Simulation summary

[ωB97X-D3(BJ)] gaseous PH2(SMe), name: (methanethiolato)phosphine: P–H distance (center to ligand) = 1.418 angstrom, phosphorus–sulfur distance = 2.088 angstrom, H-P-H bond angle = 94 degrees, bond angle ∠(H–P–S) = 99 degrees
[rev-vdW-DF2 on r2SCAN+rVV10 geometries] organosilicate glass (SiCOH) with two methyl groups to three Si (modelled as Si27C18O45H54), one Ar atom, at one cell's lowest site, centred 2.81 Å from the nearest atom of the undisturbed glass, closest contact Ar to H 2.90 Å (remark: not checked against measurements; the glass is a bond-switching model): E_sol (vs. free gas, < 0 if bound) = -0.19 eV
[PBE0-D3(BJ)/SMD//B3LYP-D4] cleavage of the Sn–O bond by HBr in water for the Sn(OH)3-OSn(OH)3 cluster model of SnO2, route starting with metal binding of the new group, in 1 M pre-associated etchant with 3 extra explicit solvent waters (remark: this method missed its lab check; the change with temperature is unreliable; the metal has fewer neighbors than in many solids, so may react far more easily than its film; the metal may hold too few waters; ωB97M-V's barriers on metals are below measured ones; forms with a further bridge, which can be much lower, were left out): log₁₀(k_TST/s⁻¹) per bond (80 °C, [preassociated etchant] = 1 M) = 6.2
[ωB97M-V/SMD//B3LYP-D4] Ge–Si bond cleavage in Ge(SiH3)(OH)2-SiH3 (a cluster model of SiGe) by HF2⁻ in aqueous solution, 1 M etchant, 2 more waters treated explicitly, associative channel (remark: this method missed its lab check): electronic energy change on forming the reactant complex from the isolated reactants = -38.3 kJ/mol, ΔE_elec of TS1 (Ge–F formation, 3 H transfers) vs. separated reactants = 11.1 kJ/mol, ΔEel(separated reactants → intermediate adduct) = -21.6 kJ/mol, ΔEel(TS2, Ge–Si cleavage + 2 H transfers) vs. separated reactants = 85.6 kJ/mol, E_elec(PC) rel. to isolated reactants = -89.1 kJ/mol
[B2GP-PLYP-D3(BJ)//ωB97X-D3(BJ)] SiHBr + Br channel of gas-phase SiHBr2 dissociation (remark: not checked against measurements): bond dissociation energy at 0 K = 2.68 eV
[ωB97M-V//ωB97X-D3(BJ)] gas-phase electron-impact dissociative ionization Ge(O)H + e⁻ → H⁺ + GeO + 2e⁻ (remark: not checked against measurements): 0 K thermochemical limit for the reaction = 14.06 eV
[HSE06 on r2SCAN+rVV10 geometries] rock salt Zn0.67Mg0.33O with uncompensated vacancies on 6.25% of the O sites, no applied stress, one SQS realization with cell contents Zn32Mg16O45 (remark: not checked against measurements): highest occupied level relative to that of the wurtzite phase, aligned at the anions = 1.55 eV, E_CBM − E_CBM(wurtzite), aligned at the anions = -0.28 eV
[rev-vdW-DF2] elementary step Mo(NH)F6* → Mo(HF)NF5* on β-Mo2N(001) with Mo/N termination (remark: this method missed its lab check; a reactant or product has no intact minimum; further bonds break past the saddle): intrinsic activation energy of the surface step, from the adsorbed reactant = 0.81 eV
[RPBE on r2SCAN+rVV10 geometries] one Zn atom on free-standing monolayer 1H-MoSe2 with one Se vacancy in the upper face (remark: not checked against measurements): energy barrier for penetration through the sheet from above, measured from the landing site = 4.06 eV, Eb(bottom→top) through the sheet, referenced to the landing site = 3.70 eV
[rev-vdW-DF2//r2SCAN+rVV10] otherwise H-covered 4H-SiC(0001), reaction PH2* → PH* + H* (decomposition of an adsorbed fragment; the group's H moves to a surface Si atom that is two bonds from its site) at two neighbouring top atoms (Si-PH2 and bare Si), 0.98 nm² slab cell (remark: not checked against measurements): energy of the products relative to the reactants = -0.28 eV
[HSE06 on r2SCAN+rVV10 geometries] rock salt AlN with B on 8.33% of the cation sites and Lu on 8.33% of the cation sites, stress-free, one quasi-random Al40B4Lu4N48 cell (remark: not checked against measurements): highest occupied level relative to that of the wurtzite phase, aligned at the anions = 0.52 eV, E_CBM − E_CBM(wurtzite), aligned at the anions = 0.19 eV
[PBEsol ΔSCF on r2SCAN+rVV10 geometries] uncovered (111) face of copper, Al atom (bonded to 3 Br, and to 3 Cu of the surface) of intact adsorbed AlBr3, at a coverage of 1.14/nm² (remark: its lab check passed, but had no case like this; its calibration, in a metal, may not carry over): Al 2p3/2 core-level binding energy relative to EF (calibrated against one experimental peak) = 73.85 eV
[ωB97X-D3(BJ)] gaseous Ru(CO)4(PH3)⁻, doublet, anion of: tetracarbonyl(phosphine)ruthenium (remark: the ion is at best metastable): maximum Hirshfeld spin population on a single CO ligand = 0.64, Hirshfeld spin on the phosphine ligand = 0.07
[r2SCAN+rVV10] ZrCl4 on C(100)-(2×1):H with one H per dimer carbon, associative (non-dissociative) adsorption at 0.99 nm⁻² (remark: not checked against measurements): adsorption energy E_ads (negative = exothermic) = -0.40 eV
[PBEsol on HSE06 geometries] monoclinic HfO2 (P21/c), Nb on the Hf site, charge -1, spin 1, about C1 symmetry, nucleus: Nb with 7 O at 2.11 to 2.28 Å, part of the defect and with the most spin: spin density integrated over the atom's Voronoi cell = 1.310 electrons
[DD-RSH-CAM] anatase TiO2, Ba on the Ti site (remark: a further charge may be stable): highest thermodynamically stable charge state = 0.00 e, minimum stable charge q_min = -2 e
[r2SCAN-D4//ωB97X-D3(BJ)] the gas-phase dissociative ionization e⁻ + SiH3(CH2tBu) → SiH3 + CH2tBu⁺ (rearranged) + 2 e⁻ (remark: not checked against measurements): 0 K thermochemical limit for the reaction = 9.75 eV
[TASK] missing As atom near the interface of Al2O3 on In0.5Ga0.5As(001) terminated by cations, in the In0.5Ga0.5As slab, 1.9 Å away from its lower cation-terminated (001) boundary with Al2O3 (interface no. 2), bonded neighbours 2 Ga and 2 In (remark: one site in one model; a metastable level in HSE06; the defect moves or rebonds away from this site; includes a wider rearrangement of the stack; the same calculation in HSE06 missed its lab check): (-2/-3) charge transition level above the VBM of In0.5Ga0.5As = 0.79 eV
[r2SCAN+rVV10] clean (110) facet of W, NH3 adsorbed on a full inhibitor layer of aniline (bound by aniline → C6H6N* + ½ H2; 2.0 per nm²), lateral cell area: 1.48 nm² (remark: this method missed its lab check on layers' densities and losses; the reference surface relaxed to a lower form): energy of molecular adsorption, with negative values meaning bound = -0.77 eV
[DFT-r2SCAN] lutetium ruthenium boride (LuRuB4) (Pbam), r2SCAN-relaxed structure, c < a < b: average carrier speed at the Fermi level = 5.03 ×10⁵ m/s
[ωB97M-V//PBE0-D3(BJ) in PySCF] gas-phase reaction AlH(CH3)Cl → AlH(CH3) + Cl (remark: not checked against measurements): enthalpy of reaction at 298 K = 516.7 kJ/mol
[optB88-vdW//rev-vdW-DF2] the reaction Ir(cyclo[CCHCHCHCH])(CH2CHCHCH2)* → Ir(CH2CHCHCH2)* + cyclo[CCHCHCHCH]* on Ir(111) (remark: this method puts whole depositions too far uphill): reaction energy with each species adsorbed separately = 0.70 eV
[PBEsol on rescaled r2SCAN geometries] Ta (Im-3m), vacancy-trapped fluorine, vacancies in thermal equilibrium, F2 partial pressure of 1 bar, neglecting compound formation (remark: not checked against measurements): base-10 logarithm of the solid solubility of fluorine at 800 °C in atoms per matrix atom = -2.2
[r2SCAN ΔSCF] amorphous In-Ga-Zn oxide (In:Ga:Zn = 1:3:6), O atom (neighbours Zn at 1.82 Å (which has 4 O), Zn at 1.89 Å (4 O), Zn at 1.91 Å (4 O); 2.63 Å from the defect) at an O vacancy (charge +2; the missing O was bonded to 1 Ga and 2 Zn; nearest metals Zn at 1.9 Å, Ga at 2.4 Å, Zn at 2.5 Å, Ga at 2.8 Å and Zn at 3.6 Å) (remark: not checked against measurements; a learned potential made the glass; without the cell's charged background, about 0.2 eV higher per unit of positive charge): O 1s binding energy relative to the average for oxygen in the defect-free film = -0.86 eV
[DFT-PBEsol] monoclinic (P21/c) Hf0.5Zr0.5O2 with Gd on 12.5% and Ti on 6.25% of cation sites and compensating vacancies on 3.12% of O sites, no applied stress, one SQS realization with cell contents Hf13Zr13Gd4Ti2O62 (remark: not checked against measurements; the polar phase is strongly distorted): energy above the polar orthorhombic phase (Pca2_1) = -25.2 meV per formula unit
[DFT-HSE06] hafnium zirconium oxide (HfZrO4) (Cmmm), Y on the Zr site (remark: a lower state may be missing; a further charge may be stable; not checked against measurements): highest thermodynamically stable charge state = 1 e, minimum stable charge q_min = -1 e
[DFT-r2SCAN] tantalum nitride (Ta2N) (P-31m), W diffusing interstitially: Bader charge on W at the saddle point = -0.32 e, μ(W) at the transition state = 0.0 Bohr magnetons, transition-state relaxation volume = 21.2 Å³, shortest W-N interatomic distance at the saddle point = 2.09 angstrom, shortest W-Ta interatomic distance at the saddle point = 2.30 angstrom
[r2SCAN+rVV10] one Li atom adsorbed on a freestanding 1H-MoS2 monolayer bearing one upper-surface V_S, at 4% biaxial tension, relaxed adsorption geometry, approach from above, periodic sheet of 80 atoms: HOMO energy referenced to vacuum at the atom-bearing face = -5.42 eV, ε_LUMO relative to E_vac on the atom's side = -4.80 eV
[PW6B95-D3(BJ)//ωB97X-D3(BJ)] formation of Rh(N(CH3)2)(CO)2 and SiH3CH2CHCH2 from Rh(CH2CHCH2)(CO)2 and SiH3N(CH3)2 by gas-phase ligand exchange (remark: not checked against measurements): ΔH_rxn at 298 K = 144.1 kJ/mol
[DFT-HSE06] N_S in free-standing monolayer penta-PdS2 (remark: such sites, shapes and spins missed their lab check): total spin magnetization for charge state +1 = 0.0 Bohr magnetons, minimum N–S distance for defect charge +1 = 1.55 angstrom, N Bader charge, charge state +1 = -1.18 e, total spin magnetization for charge state 0 = 1 Bohr magnetons, minimum N–S distance for defect charge 0 = 1.63 angstrom, N Bader charge, charge state 0 = -1.08 e
[ωB97M-V/C-PCM//B3LYP-D4] hydrolytic Si–C scission aided by NH3(aq) in the Si(OH)3-CH3 cluster representing a low-k SiCOH dielectric, 1 M etchant, 3 more waters treated explicitly, associative channel (remark: this method missed its lab check): reactant-complex free energy at 25 °C, referenced to the free reactants = 13.8 kJ/mol, free energy of TS1 (Si–O formation with H transfer) relative to the isolated reactants at 25 °C = 70.4 kJ/mol, G(adduct intermediate) − G(separated reactants) at 25 °C = 68.8 kJ/mol, G(TS2) − ΣG(isolated reactants) for Si–C bond breaking with H transfer at 25 °C = 160.6 kJ/mol, G_rel of the product complex (25 °C, reference: infinitely separated reactants) = -64.5 kJ/mol
[detailed balance with unit sticking on rev-vdW-DF2] AlH2Br adsorbed on Al-terminated Al3Ta(110) (remark: this method missed its lab check on binding energies): log10 k_des (s⁻¹) at 200 °C = -5.0, log10 k_des (s⁻¹) at 300 °C = -1.1, log10 k_des (s⁻¹) at 400 °C = 1.6